DFT results

| Compound | System | Method | Remark | Electrons lost per unit area by the lower Mo (Bader analysis, negative if gained) [e/nm²] | net Bader charge per unit area of the MoO2 [e/nm²] | Bader charge transfer per unit area, top W (positive when this W donates electrons) [e/nm²] |
|---|---|---|---|---|---|---|
| bcc Mo(110) / 9 atomic planes of O-terminated monoclinic MoO2(010) / bcc W(110) junction | layers named in order from the bottom, domain matching 12:3:12 in surface cells, strain within 3.8%, close-packed rows offset in azimuth by 12° then 12° relative to the preceding layer | DFT (r2SCAN) | an idealized interface; a layer is distorted or partly rebuilt; a lower structure may exist | 5.3 | -11.2 | 5.9 |